Calculated properties

## cubic Ir(100)/cubic NaCl(100) stack
r²SCAN+rVV10 results
minimum interfacial distance: 2.65 Å
interface dipole barrier: 2.52 eV

## Fm-3m Au(100) on Fm-3m MgO(100)
r²SCAN+rVV10 results
minimum interfacial distance: 2.62 Å
interface dipole barrier: 1.70 eV

## orthorhombic V₃B₄(110)/cubic BaSnO₃(100) stack, coincidence cell 2
r²SCAN+rVV10 results
minimum interfacial distance: 1.41 Å
interface dipole barrier: 0.979 eV

## Pnma Co2Si(100) on Ia-3 In2O3(100)
r²SCAN+rVV10 results
minimum interfacial distance: 1.77 Å

## W(110) (Im3̄m)/tetragonal TaBO₄(110) stack
r²SCAN+rVV10 results
minimum interfacial distance: 2.00 Å
interface dipole barrier: -0.170 eV

## P-6m2 MoC(10-10) on P42/mnm ZnSb2O6(100)
r²SCAN+rVV10 results
minimum interfacial distance: 1.28 Å
interface dipole barrier: -1.09 eV

## Fm-3m Pt(111) on P2/c InTaO4(110)
r²SCAN+rVV10 results
minimum interfacial distance: 2.05 Å
interface dipole barrier: 0.549 eV

## tetragonal Mo₂N(100)/cubic BaSnO₃(100) stack, coincidence cell 2
r²SCAN+rVV10 results
minimum interfacial distance: 2.19 Å
interface dipole barrier: 0.398 eV